vdW-DF3-opt1 gives vacancy-ordered double perovskite Cs2PtCl6 (uniaxially strained by +1.6% along [110], zero transverse strain) (remark: doubtful) a CBM effective mass of 0.74 m0.
r2SCAN gives epsilon-In<sub>2</sub>S<sub>3</sub> (+1.8% [11-20]/[1-100] shear strain) a CBM effective mass of 0.10 m0.
TASK predicts that zincblende BeSe (space group F-43m, No. 216) ((111) in-plane biaxial strain of -3%, no out-of-plane cell relaxation) has a CBM effective mass of 0.32 m0.
MS0 gives monoclinic C<sub>2</sub>H<sub>6</sub>Hg<sub>2</sub>O<sub>6</sub>S<sub>2</sub> (space group C2/c, No. 15) (pressure: 3 GPa) a CBM effective mass of 0.65 m0.
r2SCAN gives monoclinic SrW<sub>2</sub>Se<sub>6</sub> (space group C2/m, No. 12) (remark: doubtful) a CBM effective mass of 0.42 m0.
PBEsol predicts that BaVAsO6 (space group P-31m) has a CBM effective mass of 1.59 m0.
PBEsol predicts that AgGaS2 (space group P-4m2) has a CBM effective mass of 0.11 m0.
rVV10 gives triclinic C<sub>6</sub>H<sub>14</sub>N<sub>4</sub>O<sub>4</sub>Se<sub>2</sub> (space group P-1, No. 2) (remark: doubtful) a CBM effective mass of 3.74 m0.
r²SCAN+D3(BJ) predicts that triclinic C<sub>10</sub>H<sub>7</sub>Sb<sub>3</sub> (space group P-1, No. 2) (remark: doubtful) has a CBM effective mass of 0.66 m0.
PBEsol predicts that Mg2Zn3S2Te3 (space group R3m) (-1% uniaxial strain along [1-100]) has a CBM effective mass of 0.17 m0.
HSE06 gives orthorhombic Al<sub>2</sub>PAs (space group Pmn2<sub>1</sub>, No. 31) (-2.4% uniaxial strain parallel to [010]) a CBM effective mass of 0.32 m0.
vdW-DF-cx predicts that monoclinic NaLa<sub>2</sub>TlS<sub>4</sub> (space group P2/m, No. 10) (remark: doubtful) has a CBM effective mass of 0.83 m0.
TASK gives Au2Bi2O2SSe (space group P4mm) a CBM effective mass of 0.27 m0.
r²SCAN+rVV10 gives monoclinic GaBr<sub>2</sub> (space group Cm, No. 8) (remark: doubtful: two programs disagree under rev-vdW-DF2) a CBM effective mass of 0.73 m0.
r²SCAN+D3(BJ) gives tetragonal SiH<sub>8</sub> (space group I-4m2, No. 119) (remark: doubtful) a CBM effective mass of 0.82 m0.
rev-vdW-DF2 gives triclinic C<sub>7</sub>H<sub>8</sub>O<sub>2</sub>Te (space group P-1, No. 2) (pressure: 4 GPa) a CBM effective mass of 1.49 m0.
LDA (VWN) gives monoclinic SbInO<sub>3</sub> (space group Cm, No. 8) a CBM effective mass of 0.43 m0.
HSE06 predicts that chalcopyrite CuAlSe<sub>2</sub> (space group I-42d, No. 122) ((100) biaxial strain, ε = +1.5%) has a CBM effective mass of 0.16 m0.
WC predicts that orthorhombic Al<sub>2</sub>TiO<sub>5</sub> (space group Pnnm, No. 58) has a CBM effective mass of 1.94 m0.
HSE06 gives triclinic Cs<sub>2</sub>SnPbSe<sub>6</sub> (space group P1, No. 1) ((001) biaxial strain, ε = +2%) (remark: doubtful: it relaxed to a cell whose proportions differ from the given one's by over 8%) a CBM effective mass of 0.78 m0.
SCAN+rVV10 predicts that NaAlSe2 (space group I-42d) has a CBM effective mass of 0.24 m0.
LDA predicts that rhombohedral NaScAg<sub>2</sub>Cl<sub>6</sub> (space group R3, No. 146) (pressure: 6 GPa) (remark: doubtful) has a CBM effective mass of 2.34 m0.
r2SCAN gives rhombohedral K<sub>2</sub>CdSnBr<sub>6</sub> (space group R3, No. 146) a CBM effective mass of 0.40 m0.
r2SCAN gives trigonal GaSiO<sub>3</sub> (space group P-31m, No. 162) a CBM effective mass of 0.40 m0.